TlSeCl [P1] by r2SCAN+rVV10 → energy of formation -0.8 eV/atom